At the DFT (r2SCAN) level, monoclinic Ca2FeN2 (No. 12) shows a valence-band separation E_v1 − E_v2 within the VBM spin channel of 0.29 eV.